First-principles data

At the PET-OMat-S (machine-learned potential) level, As3Cd2KMg2 (R-3m) shows a lowest optical phonon at the zone centre (negative if imaginary) of 41.18 cm⁻¹. According to DFT (r2SCAN), In2Rh (I4/mcm) (remark: doubtful) has a lowest optical phonon at the zone centre (negative if imaginary) of 82.43 cm⁻¹.